DFT-r2SCAN run on RuRh3Be16Al4 in R3m, No. 160 finished: resistivity at 300 K of a square wire 8 nm wide in r2SCAN = 61.2 μΩ cm
r²SCAN+rVV10 run on Pt3Te8 in R-3, No. 148 finished: net magnetic moment = 0.00 μB per atom
phonons at Γ and the response to a field (r²SCAN) run on Ag2AuSn5P6 in I-42m, No. 121, temperature: 900, bands: hse06, carriers: electrons, doping: 19 finished: static permittivity, as AMSET was given it = 21.6, polar phonon's effective energy = 13 meV
DFT-r2SCAN run on Au7InGa3Rh3O14 in P-3, No. 147 finished: bulk modulus = 174 GPa
DFT-r2SCAN run on KNa3Li2AlAs3 in P-1 finished: volume = 22.9 Å³ per atom
DFT-r2SCAN run on CrSiP2ON5(001) surface in Cm, No. 8 (remark: may be polar) finished: surface energy = 2.76 J/m²
DFT-r2SCAN run on SrSnSb2 in I-42d, No. 122 finished: density = 4.97 g/cm³, energy above competing phases = 146 meV/atom, cohesive energy = 2.99 eV/atom
PET-MAD, anharmonic (SCPH), on a structure that the potential relaxed and DFT didn't run on WMoO6 in P6/mmm, temperature: 600 finished: anharmonicity σ, without zero-point motion, at 600 K by SCPH in a learned potential = 1.03
Meep, on r²SCAN+D4 with the gap of HSE06 run on Cd2Te3I2Br2 in P-3m1, No. 164 finished: wire-grid extinction ratio at 193 nm = 30.2 dB, wire-grid transmittance at 193 nm = 28 %
DFT-r2SCAN run on Na4Zn3(AsO4)3Cl in P-43n, No. 218 finished: formation energy = -1.73 eV per atom
DFT-r2SCAN run on Ge4Se3(0001) surface in P-31m, No. 162 finished: work function = 5.46 eV
DFT-r2SCAN run on ReCuAl2 in I-4m2, No. 119 finished: bulk modulus = 187 GPa
linear response in r²SCAN run on TiV3C4 in R-3m, No. 166, spin-orbit: if heavy finished: electron-phonon coupling λ = 0.88
DFT-HSE06 run on CoAsS in Pbca finished: theoretical least direct gap = 1.89 eV
DFT-r2SCAN run on Be5O5H in Cm finished: formation energy = -2.56 eV per atom
DFT-r2SCAN run on SrLaMn2Sn2 in P4mm, No. 99 finished: bulk modulus = 50 GPa